Simulation summary

- hydrogen-covered silicon (110) surface, reaction Si3H8(g) + H* → SiH3* + Si2H6(g) (exchange with a surface group; the molecule's Si atom gives one of its own H atoms to the leaving group, and takes the surface's) at a surface Si atom, A = 1.25 nm² per surface cell: transition-state theory on ωB97M-V//r2SCAN+rVV10 (remark: not checked against measurements) log10(rate/s⁻¹) per free site from the gas at 1 Torr, 400 °C -9.2, log10(rate/s⁻¹) per free site from the gas at 1 Torr, 600 °C -6.8, log10(rate/s⁻¹) per free site from the gas at 1 Torr, 800 °C -5.2, log10(rate/s⁻¹) per free site from the gas at 1 Torr, 1000 °C -4.1, common logarithm of the rate constant in s⁻¹ for the adsorbed reactant to cross the barrier at 400 °C -0.8, common logarithm of the rate constant in s⁻¹ for the adsorbed reactant to cross the barrier at 600 °C 2.2